First-principles data

CaDyCuSe₃ in Cmcm was studied in r2SCAN, where its atomic volume equals 23 Å³ per atom. Within r2SCAN, Sc8Ni2In in C2/m is found to have an atomic volume of 22 Å³ per atom.